1. Ga1 N6 P3 (I-42d): HISS theoretical band gap by HISS 5.15 eV, theoretical excess of the least direct gap over the band gap by HISS 0.09 eV
2. Be1 O3 Si1 (Ibam): HISS theoretical band gap by HISS 8.62 eV, theoretical excess of the least direct gap over the band gap by HISS 0.18 eV
3. ZnAl3GeN5 (P1): HISS theoretical band gap by HISS 5.39 eV, theoretical excess of the least direct gap over the band gap by HISS 0.00 eV
4. Ga1 N2 O1 P1 (Cc): HISS theoretical band gap by HISS 6.71 eV, theoretical excess of the least direct gap over the band gap by HISS 0.12 eV
5. SiSeS (Pna21): HISS theoretical band gap by HISS 3.89 eV, theoretical excess of the least direct gap over the band gap by HISS 0.18 eV
6. Ga1 N1 (P42/mnm): HISS theoretical band gap by HISS 4.00 eV, theoretical excess of the least direct gap over the band gap by HISS 0.00 eV; vs experiment: Ga1 N1 (phase not stated): band gap = 3.4 eV (direct, approximate)